Q: What does r2SCAN+rVV10 give for TiAuAl in P63/mmc?
A: The Al EFG V_zz is 3.24 10²¹ V/m², the field-gradient asymmetry (V_xx − V_yy)/V_zz at the Al nucleus is 0.01 and the ν_NQR of the highest-frequency ²⁷Al line is 3.45 MHz.

Task: estimate the r2SCAN result for Li4PCl in I41/a.
Answer: total magnetic moment per atom 0.00 Bohr magnetons per atom

Task: estimate the at 0 K, r2SCAN result for HgSO4 in Pmn2_1.
Answer: maximum r_ij^S 5.88 pm/V, constant-strain EO figure of merit n³r in the most favorable direction 45.1 pm/V and highest ratio of constant-strain n³r to relative permittivity along the field 3.93 pm/V

Q: What does r2SCAN give for Na4SnS4 in P-42_1c?
A: The ε_∞ is 3.86.